1. WMo2NbO8 in P2/m: r2SCAN meta-GGA density of states within about 0.4 eV of the Fermi energy 0.429 states/eV per atom
2. Zn2V3MnO8 in No. 166: BEEF-vdW density of states within about 0.4 eV of the Fermi energy 0.544 states/eV per atom, spin polarisation near the Fermi level 87.14 %, largest local spin magnetic moment μ_spin 3.871 Bohr magnetons